First-principles data

Crystal	Space group	System	Method	Remark	Result
amorphous In-Ga-Zn oxide (In:Ga:Zn = 10:1:1)	-	O atom (bonded to 3 In at 2.07 to 2.19 Å), defect-free, quenched sample 2	LAK on r2SCAN geometries	such values missed their lab check; a learned potential made the glass	quadrupole coupling C_Q of ¹⁷O 3.01 MHz
the gas-phase dissociative ionization e⁻ + HNsBu2 → CH3CH2CHNHCH(CH3)CH2CH3⁺ + CH3 + 2 e⁻	-	parent molecule: di-sec-butylamine	r2SCAN-D4//ωB97X-D3(BJ)	-	thermochemical threshold energy at 0 K 8.08 eV
aqueous-phase Si–O bond scission by HF + H3O⁺ in the SiO2 model cluster Si(OSiH3)F2-OSiH3	-	3 further explicit waters, etchant at 1 mol/L, its parts already together, associative path	PBE0-D3(BJ)/SMD//B3LYP-D4	this method missed its lab check	Gibbs energy of the product complex relative to the separated reactants (25 °C) 39.9 kJ/mol
gaseous SnI3	-	name: tin triiodide	ωB97M-V//ωB97X-D3(BJ)	-	I 5p share of the orbital emptied by vertical ionization 53 %; Sn 5p share of the orbital emptied by vertical ionization 25 %; Sn 5s share of the orbital emptied by vertical ionization 20 %; root-mean-square radius of the orbital emptied by vertical ionization 2.5 Å
*MoOCl3 → *MoOCl2 + *Cl over Mo(110)	-	-	rev-vdW-DF2	this method missed its lab check; it probably has a faster way to split	activation barrier from the adsorbed reactant 0.20 eV; energy of the transition state relative to the gas-phase reactant -5.16 eV
LaBi	Fm-3m	r2SCAN structure	r2SCAN with spin–orbit coupling	without dispersion, so weakly bound layers or chains may lie too far apart	ballistic conductance per area (across the (001) plane) 0.0723 ×10¹⁵ S/m²; ballistic conductance per area (across the (110) plane) 0.0741 ×10¹⁵ S/m²; ballistic conductance per area (across the (111) plane) 0.0761 ×10¹⁵ S/m²
Pbca-ZrO2 (antipolar orthorhombic polymorph)	-	clamped to the polar phase's (001) plane at -2% biaxial strain, in its own lowest orientation	DFT (LDA)	not checked against measurements	shortest edge of the pseudocubic cell 4.916 Å; middle edge of the pseudocubic cell 5.109 Å; longest edge of the pseudocubic cell 5.215 Å
InGaZnO4	P2/m	nearest-neighbor F_O–F_i pair, Ga and Zn ordered in rows, charge +2, spin 1, on the O site with 2 Ga and 2 Zn at a mean 1.99 Å, about C1 symmetry, nucleus: F with 1 Ga at 1.84 Å, part of the defect, 5.86 Å from the atom with the most spin	hybrid DFT (HSE06)	the defect's images may have set the spin's place; in a test radical the isotropic part was over 25% off the all-electron value	principal ¹⁹F hyperfine value (smallest in size) -0.28 MHz; principal ¹⁹F hyperfine value (middle in size) 0.47 MHz; principal ¹⁹F hyperfine value (largest in size) -1.95 MHz; core-polarization part of the isotropic ¹⁹F hyperfine coupling -0.57 MHz
P substituting for Al at the metastable form of the coincidence interface of RuAl(110) with O-terminated α-quartz SiO2(0001)	-	substituting on the most compressed Al site, one solute atom per 1.26 nm², matched at 10:6 surface cells, rotated by 0°, SiO2 strained by 1.1% and -1%	DFT (r2SCAN)	not checked against measurements; an idealized interface, with no sites tried inside the SiO2; the partner has distorted; the clean interface may be only metastable; may not be fully relaxed; the host has moments that may be an artifact; the interface was relaxed in a higher electronic state	segregation energy from a substitutional site in bulk RuAl (negative if bound) -0.46 eV
initially bare bixbyite In2O3(111), after adsorbing 2.3 H per nm²	-	removal of one surface atom as H2O(g), 1.78 nm² cell	r2SCAN+rVV10	not checked against measurements; an upper bound; electrons probably enter the slab's conduction band, so it's sensitive to the cell and method	removal energy (at the easiest site found, with any ligands taken from the surface) 1.68 eV
amorphous Zr2Al2O7	-	reaction Al-O + H2O → Al-OH + H-O of one molecule with one Al-O bond, at one 2.08 Å bond picked as typical, with the attacked Al bonded to 5 O, and the leaving O to 2 Al and 2 Zr at angles of 91°, 94° and 109° to the bond	PBE0-D3(BJ) on r2SCAN+rVV10 geometries	the same calculation in r2SCAN+rVV10 missed its lab check on reaction energies; a learned potential made the glass; other bonds change too; the search is unsure in glasses with a metal	reaction energy (from the free gas and the empty glass, negative if favourable) 0.62 eV
gas-phase dissociative electron attachment e⁻ + NEtMe2 → CH2NMe2 + CH3⁻	-	parent molecule: ethyldimethylamine	r2SCAN-D4//ωB97X-D3(BJ)	not checked against measurements	thermochemical threshold energy at 0 K 3.19 eV